LAK on r2SCAN geometries run on amorphous phase of InGaZnO4 (270 K/ps quench), O atom (bonded to 4 Zn; 3.56 Å from the defect) at interstitial H (charge +1; as a hydroxyl; nearest metals Ga at 2.5 Å, Ga at 2.6 Å, Ga at 2.7 Å, In at 2.8 Å and Zn at 2.8 Å) (remark: such values missed their lab check; a learned potential made the glass) finished: ¹⁷O quadrupolar coupling constant C_Q = -0.77 MHz